DFT results

According to DFT-PBEsol, MnFe₂Pt₄Ni₅ (Pmmm, No. 47) has an average volume per atom of 12.4 A^3/atom.
At the DFT-PBE level, Cs₃Rb₃O₂Br₂ (Fmmm, No. 69) shows an E_form of -1.30 eV per atom.
According to DFT-PBEsol, Mg₂MoN₂I (P6̄m2, No. 187) has an E_form of -0.42 eV per atom.
According to DFT-PBEsol, AgIn3 (I4/mmm) has an average volume per atom of 22.3 A^3/atom.
According to SCAN, Pt3Cd (Pm-3m) has a computed E_g of 0.00 eV.
According to DFT-r2SCAN, Al₂NP (P3m1, No. 156) (under 5 GPa pressure) has an average volume per atom of 14.4 A^3/atom.
At the SevenNet-l3i5 (machine-learned potential) level, CdSiN₂ (P3m1, No. 156) shows a bulk modulus of 138 GPa.
At the rSCAN level, Ga₃B₃N₄P₂ (P3m1, No. 156) (remark: doubtful: it includes the strain energy of another functional's geometry) shows an E_form of 0.17 eV per atom.